{"formula": "diphosphorus trioxide", "case": "nanosheet", "xc": "HSE06 hybrid DFT", "calculated band gap [eV]": 5.41}
{"formula": "NiCu", "sg": "Pm-3m", "case": "at 12 GPa", "xc": "DFT (PBEsol)", "magnetic moment per atom [μ_B/atom]": 0.08}